First-principles data

| Compound | Symmetry | Functional | Calculated lowest direct bandgap [eV] |
|---|---|---|---|
| Cs$_2$LiOsO$_6$ | #8 | r2SCAN | 1.64 |
| Ga2TiBr6 | P63mc | HSE06 | 2.44 |